rhombohedral Ga3AlPAs3 (R3m), +2% (0001) biaxial strain / PET-MAD-S 1.6+D3(BJ) (machine-learned potential) / volume: 23 Å³ per atom